Compound  Symmetry  System  Theory  Result
ReSSe  R3m  -  PBE+D3(BJ)  lattice constant a 3.128 Å; lattice constant c 18.88 Å; density 9.256 g/cm³; mean distance to the nearest neighbour 2.435 Å; mean distance from Re to its 6 nearest neighbours 2.472 Å
TaW6Mo  P2/m  -  DFT-PBEsol  lattice constant a 2.739 Å; lattice constant b 4.472 Å; lattice constant c 10.37 Å
ScBi₂SbTe₆  -  2D sheet  DFT-PBEsol  lattice constant a 4.241 Å; lattice constant b 7.420 Å; height between the outermost atoms 7.344 Å
Sr₃CuFe₂O₆  Pmmm  O-site As (As_{O}) (site 1 of 4), dopant: As, 16.7%  DFT-PBEsol  lattice constant a 3.404 Å; lattice constant b 3.898 Å; lattice constant c 13.75 Å; mean distance from the doped site to its 2 nearest neighbours 2.255 Å; change in volume per atom 15.40 %
Hf2Ti2C3N  R-3m  -  DFT-PBEsol  lattice constant a 3.142 Å; lattice constant c 30.68 Å
LaRu₃Si₂  P6/mmm  Si-site Sb (Sb_{Si}), dopant: Sb, 8.33%  DFT-PBEsol  lattice constant a 5.694 Å; lattice constant c 3.543 Å; mean distance from the doped site to its 6 nearest neighbours 2.608 Å; change in volume per atom 1.615 %
δ3-molybdenum mononitride  -  Mo-site W (W_{Mo}) (site 2 of 2), site fraction 1/16  DFT-PBEsol  lattice constant a 5.683 Å; lattice constant c 5.626 Å; mean distance from the doped site to its 6 nearest neighbours 2.149 Å; change in volume per atom 0.075 %
VTaNbC₃  P3m1  -  DFT-r2SCAN  lattice constant a 3.106 Å; lattice constant c 7.529 Å